We ran r2SCAN+rVV10 on a surface O atom (bonded to H and Al, and to B of the adsorbate; 0.2 Å below the adsorbate-free surface's top heavy atom) beside intact adsorbed BF3 on a-Al<sub>2</sub>O<sub>3</sub> functionalized with OH at 7.2 groups/nm² (surface coverage 0.90 nm⁻²) (remark: one small patch, and a learned potential made the glass; the surface is metastable, as it has a lower form; a bond of the surface opens) and found that its bond length O-H is 0.96 Å, its bond length O-Al is 1.85 Å and its bond length O-B (to the adsorbate) is 1.53 Å. When a surface O atom (bonded to H and 3 Hf; donating an H bond to O; 1.5 Å below the adsorbate-free surface's top heavy atom) beside reacted HCOOH (split into CHO2 (on Hf) and H (on O)) on hydroxylated m-HfO<sub>2</sub>(-111) termination (per nm²: 2.3 terminal OH, 2.3 μ-OH, 2.3 H<sub>2</sub>O) (surface coverage 0.76 nm⁻²) is calculated with r2SCAN+rVV10 (remark: other products may be lower), the bond length O-H is 1.00 Å, the shortest bond length O-Hf is 2.24 Å, the longest bond length O-Hf is 2.33 Å and the hydrogen-bond length from H to its acceptor (donated to O) is 1.64 Å. When a surface O atom (bonded to H and Si, and to In of the adsorbate; level with the adsorbate-free surface's top heavy atom) beside reacted InMe3 (split into C2H6In (on Ge and O) and CH3 (on Si)) on Si<sub>0.5</sub>Ge<sub>0.5</sub>(100) surface with OH bound to the Si atom and H to the Ge atom of each dimer, on alternating sides of the row (surface coverage 0.82 nm⁻²) is calculated with r2SCAN+rVV10 (remark: one random arrangement of the alloy; other products may be lower), the bond length O-H is 0.96 Å, the bond length O-Si is 1.71 Å and the bond length O-In (to the adsorbate) is 2.43 Å. When an O atom (in a molecule with no bond to the surface; bonded to H and C; accepting 2 H bonds from O, donating an H bond to O) of intact adsorbed EtOH on α-cristobalite SiO2(101) with 4.9 single silanols per nm² (coverage 0.61 per nm²) is calculated with r2SCAN+rVV10, the bond length O-H is 0.98 Å, the bond length O-C is 1.44 Å, the shortest hydrogen-bond length from H to its acceptor (accepted from O) is 1.72 Å, the hydrogen-bond length from H to its acceptor (donated to O) is 1.83 Å and the height above the adsorbate-free surface's top heavy atom is 1.2 Å. When an O atom (in HO2; bonded to H and O, and to Zr of the surface; donating an H bond to O) of reacted H2O2 (split into HO2 (on Zr) and H (on O)) on hydroxylated monoclinic ZrO2(-111), with 4.5 bridging OH per nm² (coverage 0.75 per nm²) is calculated with r2SCAN+rVV10 (remark: other products may be lower), the bond length O-H is 0.99 Å, the bond length O-O is 1.48 Å, the bond length O-Zr (to the surface) is 2.45 Å, the hydrogen-bond length from H to its acceptor (donated to O) is 1.77 Å and the height above the adsorbate-free surface's top heavy atom is 0.7 Å. We ran r2SCAN+rVV10 on a surface O atom (bonded to H and 2 La, and to Hf of the adsorbate; level with the adsorbate-free surface's top heavy atom) beside the adsorbed product of the step O-H* + O-Hf(NMe2)3* → (O)2Hf(NMe2)2* + HNMe2 (earlier: Hf(NMe2)4 binds at O-H and loses NMe2 as HNMe2) on hydroxylated (0001) surface of hexagonal La<sub>2</sub>O<sub>3</sub> with 10.0 OH groups per nm² (surface coverage 0.83 nm⁻²) (remark: one of several forms of this termination; the surface is metastable, as it has a lower form; the product may have lower forms) and found that its bond length O-H is 0.96 Å, its shortest bond length O-La is 2.55 Å, its longest bond length O-La is 2.56 Å and its bond length O-Hf (to the adsorbate) is 2.22 Å. We ran r2SCAN+rVV10 on an O atom (in OH; bonded to H, and to Si of the surface) of reacted CF3COOH (split into OH (on Si) and C2F3O (on Ni and Si)) on clean NiSi(010) slab (Miller indices referred to the Pnma cell with b shortest) (surface coverage 0.89 nm⁻²) (remark: the thin slab distorts; the surface is metastable, as it has a lower form; other products may be lower) and found that its bond length O-H is 0.97 Å, its bond length O-Si (to the surface) is 1.64 Å and its height above the adsorbate-free surface's top heavy atom is 1.6 Å. We ran r2SCAN+rVV10 on an O atom (in C2HF3O2; bonded to H and C) of reacted CF3COOH (inserted into a surface Si-Si bond) on dimerized Si(100) (2×1) with a monolayer of H, one on each dimer atom (surface coverage 0.85 nm⁻²) (remark: other products may be lower) and found that its bond length O-H is 0.97 Å, its bond length O-C is 1.41 Å and its height above the adsorbate-free surface's top heavy atom is 1.7 Å. When a surface O atom (bonded to H and Ga, and to Hf of the adsorbate; 1.0 Å below the adsorbate-free surface's top heavy atom) beside the adsorbed product of the step O-H* + Hf(NMe2)4 → O-Hf(NMe2)3* + HNMe2 on amorphous InGaZnO4 with 6.9 OH per nm² (coverage 0.86 per nm²) is calculated with r2SCAN+rVV10 (remark: one small patch, and a learned potential made the glass; the surface is metastable, as it has a lower form; the product may have lower forms), the bond length O-H is 0.97 Å, the bond length O-Ga is 2.04 Å and the bond length O-Hf (to the adsorbate) is 2.21 Å. When an O atom (bonded to H and C, and to W of the surface; donating an H bond to O) of intact adsorbed acetylacetone (enol) on bare W(110) (coverage 0.88 per nm²) is calculated with r2SCAN+rVV10, the bond length O-H is 1.00 Å, the bond length O-C is 1.46 Å, the bond length O-W (to the surface) is 2.19 Å, the hydrogen-bond length from H to its acceptor (donated to O) is 1.65 Å and the height above the adsorbate-free surface's top heavy atom is 2.2 Å. When a surface O atom (bonded to H and Zn; accepting an H bond from O; 0.6 Å above the adsorbate-free surface's top heavy atom) beside the adsorbed product of the step O-H* + HfCl4 → O-HfCl3* + HCl on hydroxylated wurtzite ZnO(0001) (5.6 bridging OH/nm²) (surface coverage 0.92 nm⁻²) is calculated with r2SCAN+rVV10 (remark: the slab has an unscreened polarization field; the product may have lower forms), the bond length O-H is 0.96 Å, the bond length O-Zn is 1.92 Å and the hydrogen-bond length from H to its acceptor (accepted from O) is 1.41 Å.